| formula | space group | case | theory | remark | result |
|---|---|---|---|---|---|
| rhombohedral Ni₃Ca₂As | R-3m | on the lattice of Ca2Rh3As | r2SCAN+rVV10 | - | density of states within about 0.2 eV of the Fermi energy 0.617 states/eV per atom |
| Pb2GeSn | Pmm2 | at 1.5 GPa | hybrid DFT (HSE06) | - | density of states within about 0.2 eV of the Fermi energy 0.174 states/eV per atom |
| rhombohedral Au₂InSb | R-3m | - | DFT (LDA) | doubtful: it relaxed to a cell whose proportions differ from the given one's by over 8% | density of states within about 0.2 eV of the Fermi energy 0.395 states/eV per atom; Fermi velocity averaged over the Fermi surface 11.35 10⁵ m/s |
| B2 AlPt | - | - | r2SCAN+SOC | - | density of states within about 0.2 eV of the Fermi energy 0.321 states/eV per atom |
| hexagonal VZr₂Ta₂N₅ | P-6m2 | on the lattice of Ta2Nb2VN5 | hybrid DFT (HSE06) | - | density of states within about 0.2 eV of the Fermi energy 0.294 states/eV per atom |
| BaFeO3 | Pm-3m | -1.5% biaxial strain in the (001) plane | BEEF-vdW | - | density of states within about 0.2 eV of the Fermi energy 0.242 states/eV per atom; spin polarization around the Fermi energy -15.95 %; largest on-site spin moment 2.929 Bohr magnetons; energy relative to the unstrained structure 4.260 meV/atom; ⟨σ_∥⟩ (tension positive) -3.650 GPa |
| CsLiO2Cl | Cm | - | WC | - | density of states within about 0.2 eV of the Fermi energy 0.874 states/eV per atom |
| cubic HgBa₂Ge | Fm-3m | - | SCAN | - | density of states within about 0.2 eV of the Fermi energy 0.087 states/eV per atom |
| ZnY2ScN | P4/mmm | - | sX-LDA | - | density of states within about 0.2 eV of the Fermi energy 0.573 states/eV per atom |
| WMoO4 | Cmmm | -2.25% uniaxial strain along [001], other dimensions held | DFT (LDA) | - | density of states within about 0.2 eV of the Fermi energy 0.259 states/eV per atom |
| TiTe3 | P21/m | at 4 GPa | rVV10 | - | density of states within about 0.2 eV of the Fermi energy 0.403 states/eV per atom |
| trigonal WTaSi₂C₄ | P3m1 | - | hybrid DFT (HSE06) | - | density of states within about 0.2 eV of the Fermi energy 0.279 states/eV per atom |
| tetragonal LaSr₂Ba | P4/mmm | - | DFT (r2SCAN) | - | density of states within about 0.2 eV of the Fermi energy 1.318 states/eV per atom; Fermi velocity averaged over the Fermi surface 1.873 10⁵ m/s; Voigt–Reuss–Hill shear modulus 7.23 GPa; polycrystalline Young's modulus (Hill) 18.44 GPa; elastic modulus C11 23.15 GPa; elastic modulus C12 8.63 GPa |
| orthorhombic Ru₂GeSb | Pmc2₁ | - | vdW-DF-cx | - | density of states within about 0.2 eV of the Fermi energy 0.407 states/eV per atom |
| orthorhombic Al₄PtNi₃ | Pmmm | - | HSE12s | - | density of states within about 0.2 eV of the Fermi energy 0.228 states/eV per atom |
| tetragonal Sn₂ZnY | P4/nmm | - | DFT (LDA) | - | density of states within about 0.2 eV of the Fermi energy 0.394 states/eV per atom |